DFT results

OFR2 run on ordered Sc0.5Al0.5N (space group R3m), C_N (next to 4 Sc), 1-in-16 replacement finished: net spin magnetic moment per cell = 0.999 μB, largest on-site spin moment = 0.352 μB
r²SCAN run on In2Ga2P3As (space group Fmm2), neutral As vacancy, 32-atom cell finished: net spin magnetic moment per cell = 1 μB, largest on-site spin moment = 0.104 μB
vdW-DF-cx run on In2Ga2AlN5 (space group Cm), neutral N interstitial, 30-atom cell finished: net spin magnetic moment per cell = 1.074 μB, largest on-site spin moment = 0.453 μB
MGGAC run on cubic scandium sesquioxide, Sn_Sc (site 2 of 2), 1-in-16 replacement finished: net spin magnetic moment per cell = 0.998 μB, largest on-site spin moment = 0.409 μB
PBEsol run on chalcopyrite copper indium ditelluride, Mo_In, 1-in-8 replacement finished: net spin magnetic moment per cell = 1 μB, largest on-site spin moment = 0.749 μB
MVS run on β′-molybdic anhydride, P_Mo (4-fold site), 1-in-8 replacement finished: net spin magnetic moment per cell = 1.002 μB, largest on-site spin moment = 0.520 μB
LDA run on cubic cesium cadmium trichloride, neutral V_Cs, supercell size: 35 atoms (remark: doubtful) finished: net spin magnetic moment per cell = 0.000 μB, largest on-site spin moment = 0.000 μB
r²SCAN run on Cd7MnAs16 (space group C2), long dopant–dopant distance finished: net spin magnetic moment per cell = 10 μB, largest on-site spin moment = 4.496 μB, energy of the pair relative to the two isolated defects = 0.011 eV
OFR2 run on TiHfGe2O8 (space group Cm), neutral V_Ge (site 1 of 2), supercell size: 36 atoms finished: net spin magnetic moment per cell = 4 μB, largest on-site spin moment = 1.192 μB
PBEsol run on MnLaCsCl6 (space group P312), Bi_Mn, 1-in-6 replacement finished: net spin magnetic moment per cell = 26 μB, largest on-site spin moment = 4.442 μB
PBEsol run on Y6ScAlN8 (space group R-3m), neutral Y vacancy (site 1 of 3), 48-atom cell (remark: doubtful: the cell isn't fully relaxed) finished: net spin magnetic moment per cell = 1.112 μB, largest on-site spin moment = 0.178 μB
r²SCAN run on Ga5P3As2 (space group Imm2), neutral Ga vacancy (next to 3 As and 1 P), 50-atom cell (remark: doubtful: the moment doesn't fit the electron count, so bands are partly filled on this k-mesh) finished: net spin magnetic moment per cell = 0.719 μB, largest on-site spin moment = 0.233 μB
r²SCAN run on CsRbSn2O3 (space group R-3m), P substituting for O, 1 in 12 (remark: doubtful) finished: net spin magnetic moment per cell = 0.333 μB, largest on-site spin moment = 0.154 μB
r²SCAN run on distrontium stannate (space group P42/ncm), W_Sn, 1-in-4 replacement finished: net spin magnetic moment per cell = 2 μB, largest on-site spin moment = 1.023 μB
r²SCAN run on SrNi2V2O8 (space group R-3), neutral Ni vacancy, 52-atom cell finished: net spin magnetic moment per cell = 0.000 μB, largest on-site spin moment = 1.650 μB
WC run on titanite-type CaGe2O5 (space group C2/c), Bi_Ge (4-fold site), 1-in-8 replacement (remark: doubtful: the moment doesn't fit the electron count, so bands are partly filled on this k-mesh) finished: net spin magnetic moment per cell = 0.823 μB, largest on-site spin moment = 0.168 μB
PBEsol run on diarsenic triselenide, Si_As (6-fold site) in a sheet, x_Si = 6.25% (remark: doubtful) finished: net spin magnetic moment per cell = 0.494 μB, largest on-site spin moment = 0.062 μB
vdW-DF-C09 run on ZrHf3S7Se (space group Pm), neutral V_S (site 1 of 7), supercell size: 24 atoms (remark: doubtful: the moment doesn't fit the electron count, so bands are partly filled on this k-mesh) finished: net spin magnetic moment per cell = 1.572 μB, largest on-site spin moment = 0.367 μB
r2SCAN+D3(BJ)-ATM run on La4NS3Cl3 (space group P63mc), Si_N, 1-in-4 replacement finished: net spin magnetic moment per cell = 1 μB, largest on-site spin moment = 0.379 μB
LDA run on tetragonal barium tungsten oxide, neutral V_W, supercell size: 24 atoms finished: net spin magnetic moment per cell = 6 μB, largest on-site spin moment = 1.471 μB
r²SCAN run on Ag2MnSnS4 (space group I-42m), Pb substituting for Ag, 1 in 8 (remark: doubtful: the moment doesn't fit the electron count, so bands are partly filled on this k-mesh) finished: net spin magnetic moment per cell = 19.11 μB, largest on-site spin moment = 4.284 μB
r2SCAN+D4 run on In2Ga3Al3N8 (space group Cm), neutral N vacancy (site 4 of 8), 32-atom cell (remark: doubtful: the moment doesn't fit the electron count, so bands are partly filled on this k-mesh) finished: net spin magnetic moment per cell = 0.625 μB, largest on-site spin moment = 0.041 μB
TASK run on VCu2RbS4 (space group Ama2), P_S (next to 2 Cu and 1 V), 1-in-16 replacement finished: net spin magnetic moment per cell = 1 μB
r²SCAN run on Pb2LuSbO6 (space group C2/m), neutral H_i, supercell size: 30 atoms (remark: doubtful: the cell's symmetry or starting geometry may have kept it from a lower structure) finished: net spin magnetic moment per cell = 1 μB, largest on-site spin moment = 0.496 μB